{"formula": "strontium calcium aluminum oxide SrCaAl4O8", "sg": "Pm, No. 6", "xc": "MS1", "ΔH_mix relative to CaAl2O4 (P21/m) and SrAl2O4 (P21/m) [meV atom⁻¹]": 7.376}